## alpha-Al2O3 (space group R-3c), substitutional N on the O site (N_O), charge -1
HSE06 hybrid DFT results
minimum principal value of the onsite force-constant tensor Φ_ii of the nitrogen atom: 16.7 eV/Å²
on-site force constant of N along the intermediate principal axis: 31.2 eV/Å²
on-site force constant of N along the stiffest direction: 39.0 eV/Å²

## β-N4Si3, substitutional C on the N site (C_N), in its lowest form at each charge
r2SCAN meta-GGA results
remark: not checked against measurements
lowest principal value of the defect elastic dipole, q = -1, Fermi energy at the valence-band maximum (expansion positive): 0.7 eV
elastic dipole P_mid (intermediate eigenvalue, positive for outward expansion of the crystal), charge -1, E_F = VBM: 8.4 eV
highest elastic dipole principal value for the defect with charge -1, Fermi level at the top of the valence band (expansion positive): 8.9 eV

## pyrrole adsorbed on bare θ-TaN(0001), ending in Ta, coverage 1.12 per nm², intact
vdW-DF2 results
remark: the same calculation in r2SCAN+rVV10 missed its lab check; the surface is metastable, as it has a lower form
ΔE_ads (negative means binding): -1.69 eV

## m-HfO2, Sn-Al pair (Sn_Hf–Al_Hf), charge -3
r2SCAN meta-GGA results
net atomic charge from Bader analysis for one O atom 0.9 Å from the center of the defect: -1.43 e
net atomic charge from Bader analysis for one O atom 2.1 Å from the center of the defect: -1.38 e
net atomic charge from Bader analysis for one O atom 2.3 Å from the center of the defect: -1.41 e
net atomic charge from Bader analysis for one O atom 2.7 Å from the center of the defect: -1.33 e
net atomic charge from Bader analysis for one Hf atom 2.9 Å from the center of the defect: 2.61 e
net atomic charge from Bader analysis for one Hf atom 3.0 Å from the center of the defect: 2.63 e

## α-cristobalite SiO2(101) with 4.9 single silanols per nm², surface O atom (bonded to Si, and to Si of the adsorbate; level with the adsorbate-free surface's top heavy atom) beside the adsorbed product of the step O-SiMe2(NMe2)* + H → O-SiMe2(NMeCH2)* + H2 (earlier: SiMe2(NMe2)2 binds at O-H and loses NMe2 as HNMe2), coverage 0.61 per nm²
PBEsol ΔSCF on r²SCAN+rVV10 geometries results
remark: its lab check passed, but had no case like this; the product may have lower forms
O 1s binding energy (referenced to the vacuum level of the adsorbate-free surface, calibrated to one measured line): 537.67 eV
ΔE_B(O 1s) relative to the substrate line: -0.27 eV

## amorphous InGaZnO4 of low density (5.24 g/cm³), O vacancy (charge +1; the missing O was bonded to 1 In and 3 Zn; nearest metals In at 1.9 Å, Zn at 2.3 Å, Zn at 2.3 Å, Zn at 2.5 Å and Ga at 3.8 Å)
LAK on r²SCAN geometries results
remark: not checked against measurements; a learned potential made the glass; this form is never the stable one in HSE06
RMS field spread σ_B of the whole In, Ga and H EPR hyperfine pattern about its center of gravity: 311.1 mT
RMS field spread σ_B of the whole In, Ga and H EPR hyperfine pattern about its center of gravity (largest single-nucleus contribution excluded): 8.6 mT
spin participation ratio (as a fraction of a cell of about 170 atoms): 0.044

## hydrogenated amorphous silicon carbonitride (SiCN:H) with 39% H (modelled as Si36N22C28H54), reaction Si-C + H2O → Si-OH + H-C of one molecule with one Si-C bond, at the bond with the lowest transition state found
r²SCAN on r²SCAN+rVV10 geometries results
remark: barely checked against measurements; the glass is a bond-switching model; probably about 0.2 eV too low, to judge by coupled cluster on molecules
barrier to reaction from the molecule's energetically most favourable state beside the bond: 0.96 eV

## CoCl2(10-14) surface, reaction Co* + 2 Cl* + HI(g) → Co vacancy + CoClI(g) + HCl(g) at a top Co atom (originally bonded to 5 Cl), 1.49 nm² cell
RPBE//r²SCAN+rVV10 results
remark: r2SCAN+rVV10 missed its lab check on which materials etch
overall energy of reaction per atom etched: 0.67 eV